compound & case & theory & remark & In 1s BE shift (initial state only) vs. mean In BE of the defect-free film [eV] & In 1s binding energy shift without final-state effects, relative to the same atom in the absence of the defect [eV] \\
\hline
amorphous InGaZnO4 (cooled at 270 K/ps) & In atom (with a share of the trapped electrons; neighbours O at 2.12, 2.15, 2.30 and 2.31 Å; nearest metal Zn at 2.66 Å; 1.88 Å from the defect) at an O vacancy holding one H (charge -1; as H on metal; the missing O was bonded to 2 In, 1 Ga and 1 Zn; nearest metals In at 1.9 Å, Ga at 1.9 Å, Zn at 2.0 Å, In at 2.7 Å and Ga at 3.6 Å) & r2SCAN & not checked against measurements; a learned potential made the glass; it may ionize in a larger cell; metals trap two of the electrons, and in HSE06 such forms are almost never as stable as charge +1; without the cell's charged background, about 0.2 eV higher per unit of positive charge; with the core hole its sign may differ & -0.26 & -0.30 \\